Computed values

Compound & Method & Remark & Result \\
\hline
one B atom on free-standing monolayer 1H-MoS2 with O in place of one S of the upper face & rev-vdW-DF2 on r2SCAN+rVV10 geometries & r2SCAN+rVV10 missed the one such barrier measured; bonds of the sheet break open; a trap on the path costs more to leave; only between two bound sites, not for getting free; partly strain, at r2SCAN+rVV10's lattice constant & penetration barrier from the upper side, relative to the initially adsorbed state 1.30 eV; translocation barrier from the lower-side landing site 1.38 eV \\
one P atom on a free-standing trigonal-prismatic (1H) WSe$_{2}$ monolayer with one missing Se in each face at the closest possible spacing & r2SCAN+rVV10 & r2SCAN+rVV10 missed the one such barrier measured; bonds of the sheet break open; only between two bound sites, not for getting free; leaving the opening costs more & through-sheet diffusion barrier measured from the landing position 1.25 eV \\
single Nb atom on freestanding 1H-WSe$_{2}$ monolayer with two adjacent Se vacancies in the top Se layer & HSE06+rVV10 on r2SCAN+rVV10 geometries & not checked against measurements; the top is a crossing of two electronic states; from below, a trap on the path costs more to leave; leaving the opening costs more & out-of-plane diffusion barrier across the sheet from the top side, from the landing site 4.01 eV; E$_{b}$(bottom→top) through the sheet, referenced to the landing site 0.05 eV \\
isolated Zn atom on defective free-standing ML 1T-PtS$_{2}$ (one V_S, upper S sublayer) & r2SCAN+rVV10 & not checked against measurements; assumes that the spin changes freely & out-of-plane diffusion barrier across the sheet from the top side, from the landing site 1.88 eV; E$_{b}$(bottom→top) through the sheet, referenced to the landing site 1.56 eV \\
isolated Ca atom on defective free-standing ML 1T-TiS$_{2}$ (one V_S, upper S sublayer) & HSE06+rVV10 on r2SCAN+rVV10 geometries & not checked against measurements & out-of-plane diffusion barrier across the sheet from the top side, from the landing site 1.84 eV; E$_{b}$(bottom→top) through the sheet, referenced to the landing site 2.38 eV \\
one Cd atom on free-standing monolayer 1H-MoSe2 with O in place of one Se of the upper face & HSE06+rVV10 on r2SCAN+rVV10 geometries & not checked against measurements & out-of-plane diffusion barrier across the sheet from the top side, from the landing site 4.45 eV; E$_{b}$(bottom→top) through the sheet, referenced to the landing site 4.22 eV \\
Re adatom on free-standing O-doped 1H-TaS$_{2}$ monolayer (one upper-face S replaced by O) & RPBE on rev-vdW-DF2 geometries & not checked against measurements & out-of-plane diffusion barrier across the sheet from the top side, from the landing site 3.05 eV; E$_{b}$(bottom→top) through the sheet, referenced to the landing site 3.55 eV \\
one Br atom on free-standing pristine monolayer 1H-WS2 & rev-vdW-DF2 on r2SCAN+rVV10 geometries & r2SCAN+rVV10 missed the one such barrier measured; bonds of the sheet break open; new bonds form within the sheet; the atom probably desorbs more easily than it passes; partly strain, at r2SCAN+rVV10's lattice constant & through-sheet diffusion barrier measured from the landing position 9.37 eV \\
one S atom on a free-standing trigonal-prismatic (1H) WSe$_{2}$ monolayer with one missing Se in each face at the closest possible spacing & r2SCAN+rVV10 & r2SCAN+rVV10 missed the one such barrier measured; bonds of the sheet break open; only between two bound sites, not for getting free; assumes that the spin changes freely; leaving the opening costs more & through-sheet diffusion barrier measured from the landing position 2.04 eV \\
one F atom on free-standing monolayer 1H-WS2 with one S vacancy in the upper face & RPBE-D3(0) on r2SCAN+rVV10 geometries & r2SCAN+rVV10 missed the one such barrier measured; bonds of the sheet break open; the atom probably desorbs more easily than it passes; partly strain, at r2SCAN+rVV10's lattice constant & penetration barrier from the upper side, relative to the initially adsorbed state 6.05 eV; translocation barrier from the lower-side landing site 3.80 eV \\
one hydrogen atom on free-standing monolayer hexagonal BN with a B monovacancy whose 3 surrounding atoms are replaced by O & HSE06-D3(BJ) on r2SCAN+rVV10 geometries & r2SCAN+rVV10 missed the one such barrier measured; the atom probably desorbs more easily than it passes; partly strain, at r2SCAN+rVV10's lattice constant & through-sheet diffusion barrier measured from the landing position 1.28 eV \\
one Nb atom on free-standing monolayer 1T-SnS2 with one S vacancy in the upper face & rev-vdW-DF2 on r2SCAN+rVV10 geometries & not checked against measurements; may not be converged; a trap on the path costs more to leave; from below, a trap on the path costs more to leave & out-of-plane diffusion barrier across the sheet from the top side, from the landing site 0.30 eV; E$_{b}$(bottom→top) through the sheet, referenced to the landing site 1.30 eV \\
one Pb atom on free-standing monolayer 1H-MoSe2 with O in place of one Se of the upper face & r2SCAN+rVV10 & not checked against measurements; assumes that the spin changes freely & out-of-plane diffusion barrier across the sheet from the top side, from the landing site 5.27 eV; E$_{b}$(bottom→top) through the sheet, referenced to the landing site 4.91 eV \\
isolated Re atom on defective free-standing ML 1T-PtS$_{2}$ (one V_S, upper S sublayer) & r2SCAN+rVV10 & not checked against measurements; the saddle is unconfirmed; a trap on the path costs more to leave; from below, a trap on the path costs more to leave & out-of-plane diffusion barrier across the sheet from the top side, from the landing site 3.98 eV; E$_{b}$(bottom→top) through the sheet, referenced to the landing site 0.99 eV \\
one H atom on free-standing graphene with a divacancy whose 4 rim atoms are replaced by N & r2SCAN+rVV10 & r2SCAN+rVV10 missed the one such barrier measured; the atom falls into the opening, which then holds it; leaving the opening costs more & through-sheet diffusion barrier measured from the landing position 0.00 eV \\
single Ir atom on unsupported graphene with a six-carbon pore, one hexagon in size, whose 6 pore-edge atoms are substituted by O & RPBE on r2SCAN+rVV10 geometries & not checked against measurements; a trap on the path costs more to leave; assumes that the spin changes freely & through-plane migration barrier across the sheet from the landing site 1.72 eV \\